Calculated properties

When a surface O atom (bonded to 2 H and La; donating an H bond to O; 0.7 Å above the adsorbate-free surface's top heavy atom) beside reacted SiHCl3 (split into Cl2HSi (on O) and Cl (on La)) on hydroxylated (0001) slab of hexagonal La2O3 (OH coverage: 10.0 nm⁻²) (coverage 0.83 × 10¹⁴ cm⁻²) is calculated with r2SCAN on r2SCAN+rVV10 geometries (remark: one of several forms of this termination; the surface is metastable, as it has a lower form; other products may be lower; a little less sure, as it converged slowly), the Bader charge of O with the core hole (hole charge included) is -0.84 e. When the (Ga_{Ge}–O_{i}) defect complex in diamond-cubic Ge (Fd-3m) (at the measured lattice, charge -1, atom: O with 2 Ge at 1.79 to 1.81 Å, part of the defect) is calculated with r2SCAN meta-GGA, the ground-state Bader charge of O is -1.21 e. We ran r2SCAN meta-GGA on an added O atom (bonded to 3 W at 2.06 to 2.17 Å and 1 Al at 2.17 Å; 1.4 Å outside the electrode's outer plane) at interstitial O (1.4 Å outside the electrode's outer plane) in a stack of sandwich of non-crystalline Al2O3 between tungsten (110) slabs enriched in oxygen by 6.2 atoms per nm² (remark: one small model of the interface; the stack has a lower, rebuilt form) and found that its ground-state Bader charge of O is -1.25 e. When a surface O atom (bonded to 2 Hf; accepting an H bond from O; level with the adsorbate-free surface's top heavy atom) beside intact adsorbed H2O2 on clean monoclinic HfO2(001) slab (coverage 0.95 × 10¹⁴ cm⁻²) is calculated with r2SCAN on r2SCAN+rVV10 geometries (remark: the surface is metastable, as it has a lower form; at best metastable, as a reacted form is lower; a bond of the surface opens), the ground-state Bader charge of O is -1.27 e and the Bader charge of O with the core hole (hole charge included) is -0.76 e. We ran r2SCAN on r2SCAN+rVV10 geometries on an O atom (in C4H12NO3Si; bonded to 2 O; accepting an H bond from O) of the adsorbed product of the step O-SiH2(NEt2)* + O3 → O-SiH2(NEtCHMe-OOOH)* (earlier: SiH2(NEt2)2 binds at O-H and loses NEt2 as HNEt2) on α-cristobalite SiO2(101) with 4.9 Q³ silanols/nm² (coverage 0.61 × 10¹⁴ cm⁻²) (remark: the product may have lower forms; less sure, as electrons probably drifted into a level that the hole pulls down) and found that its Bader charge of O with the core hole (hole charge included) is -0.02 e and its ΔN_Bader of the adsorbate (core-hole state minus ground state, overestimates charge transfer) is 0.08. We ran r2SCAN meta-GGA on the (C_{O}–Ga_{Zr}) defect complex in baddeleyite (ZrO2) (-3 charge state, on the oxygen site with 4 zirconium neighbors between 2.15 and 2.27 Å) and found that its ⟨q_Bader⟩ over 2 O atoms at 3.0 Å from the defect centre is -1.32 e, its net atomic charge from Bader analysis for one O atom 3.1 Å from the center of the defect is -1.31 e, its net atomic charge from Bader analysis for one O atom 3.3 Å from the center of the defect is -1.31 e, its Bader charge on a single O atom at 3.5 Å from the defect centre, the lower of 2 distinct values there is -1.37 e, its partial charge q from Bader analysis of one O atom 3.5 Å away from the defect center, the higher in signed value of 2 types there is -1.31 e and its net atomic charge from Bader analysis for one O atom 3.7 Å from the center of the defect is -1.37 e. When the (Y_{Zr}–V_{O}) defect complex in zircon (ZrSiO4) (defect charge of -1) is calculated with r2SCAN meta-GGA (remark: the vacancy's electrons may be shared out unevenly), the net atomic charge from Bader analysis for one O atom 2.2 Å from the center of the defect is -1.52 e, the net atomic charge from Bader analysis for one Si atom 2.4 Å from the center of the defect is 1.86 e, the ⟨q_Bader⟩ over 2 O atoms at 2.4 Å from the defect centre is -1.51 e, the ⟨q_Bader⟩ over 2 O atoms at 2.5 Å from the defect centre is -1.51 e, the net atomic charge from Bader analysis for one Zr atom 2.9 Å from the center of the defect is 2.64 e and the net atomic charge from Bader analysis for one Si atom 3.0 Å from the center of the defect is 3.19 e. We ran r2SCAN on r2SCAN+rVV10 geometries on a surface O atom (bonded to H, and to C of the adsorbate; accepting an H bond from O, donating an H bond to O; 1.4 Å above the adsorbate-free surface's top heavy atom) beside reacted acetone (turned into C3H7O2 (with OH from the slab, on Ti)) on hydroxylated (001) face of anatase-phase TiO2 bearing 4.7 terminal OH groups per square nanometer (coverage 0.78 × 10¹⁴ cm⁻²) (remark: the real surface's full reconstruction is left out; other products may be lower) and found that its ground-state Bader charge of O is -1.23 e and its Bader charge of O with the core hole (hole charge included) is -0.77 e.